DFT results

Cr3Mn3Bi2 (P-6m2) by DFT (PBE) -> total magnetic moment per atom 0.82 Bohr magnetons per atom
Ni6GaAl (P4/mmm) by DFT (PBE) -> total magnetic moment per atom 0.14 Bohr magnetons per atom
Sr2FeO3Cl (P4/nmm), collinear AFM, moments changing sign from one (100) plane to the next by r2SCAN meta-GGA -> total magnetic moment per atom 0.00 Bohr magnetons per atom
PdFePtNi (Pmmm) by DFT (PBE) -> total magnetic moment per atom 1.18 Bohr magnetons per atom
Hf9WFe3P (P6_3/mmc) by DFT (PBE) -> total magnetic moment per atom 0.00 Bohr magnetons per atom
Co2Ag2AlBi (P3m1) by DFT-LDA (remark: doubtful) -> total magnetic moment per atom 0.36 Bohr magnetons per atom
Ba3V2AlO9 (Cm) by PBE+U -> total magnetic moment per atom 0.07 Bohr magnetons per atom
LiLuMn3O8 (P3m1) by r2SCAN meta-GGA -> total magnetic moment per atom 0.69 Bohr magnetons per atom
Sr2Fe2OS2F2 (I4/mmm), ferromagnetic by LAK -> total magnetic moment per atom 0.89 Bohr magnetons per atom
PbMnI4 (R-3m), +0.5% (0001) biaxial strain by PBE+D3(BJ) -> total magnetic moment per atom 0.83 Bohr magnetons per atom
MoTiCr2N4 (P2/m) by DFT (PBEsol) -> total magnetic moment per atom 0.50 Bohr magnetons per atom
Ba2TiRuO6 (P4/mmm), -3% (001) biaxial strain by r2SCAN meta-GGA -> total magnetic moment per atom 0.19 Bohr magnetons per atom